Simulation summary

cubic Eu [Im3̄m] by r²SCAN (remark: in the listed cell's axes, as a mean over any domains of the calculated Cmme structure) => elastic constant C11 21.6 GPa, elastic constant C12 12.1 GPa, elastic constant C13 12.1 GPa, elastic constant C33 21.6 GPa, elastic constant C44 16.7 GPa, elastic constant C66 16.7 GPa
KCN [Pmmn] by rVV10 (remark: in the model cell's axes, which needn't be the real crystal's) => elastic constant C11 30.9 GPa, elastic constant C12 3.5 GPa, elastic constant C13 24.8 GPa, elastic constant C33 46.1 GPa, elastic constant C44 2.4 GPa, elastic constant C66 3.8 GPa
inverse spinel MgIn₂S₄ [Imma] by rev-vdW-DF2 (remark: in the model cell's axes, which needn't be the real crystal's) => elastic constant C11 118 GPa, elastic constant C12 34.9 GPa, elastic constant C13 59.8 GPa, elastic constant C33 87.0 GPa, elastic constant C44 37.7 GPa, elastic constant C66 13.6 GPa